DFT results

A surface Ir atom (bonded to 9 Ir, and to Cl of the adsorbate; 1.2 Å below the adsorbate-free surface's top heavy atom; one of 2 alike) beside intact adsorbed MoO2Cl2 on Ir(111) surface with a 1/4 ML (2×2) oxygen overlayer in fcc hollow sites (adsorbate coverage of 0.98 per nm²) was studied in r²SCAN on r²SCAN+rVV10 geometries (remark: a bond of the surface opens), where its Bader charge of Ir (ground state) equals 0.08 e, its Bader charge of Ir (with the core hole, counting its charge) equals -0.08 e and its range of the initial-state Ir 4f7/2 shifts over the like atoms (highest less lowest) equals 0.23 eV.